First-principles data

orthorhombic B4Fe2Mo [Immm, no. 71], (001) slab, thickness t = 6.3 Å by PBEsol → magnetization M 0.46 Bohr magnetons per atom